According to DFT-r2SCAN, MnNi6AlH (F-43m) has a mass density of 7.96 g/cm³, an energy relative to the most stable decomposition products of 34 meV atom⁻¹, an atomisation energy per atom of 4.40 eV per atom and a Fermi-level density of states of 0.58 per eV per atom.